Computed values

We ran PBEsol on Ca6W2N6O [R-3] (at 9 GPa) and found that its absorption edge at α = 10 μm⁻¹ is 1.534 eV, its reflectance at 589 nm is 25.83 %, its index of refraction at 589 nm is 2.658, its extinction coefficient k at 589 nm is 0.976, its index of refraction at 193 nm is 1.902 and its extinction coefficient k at 193 nm is 1.417.
When tetragonal CuNb8 [I4/mmm] is calculated with PBEsol, the N(E) within ~0.2 eV of EF is 1.014 states/eV per atom.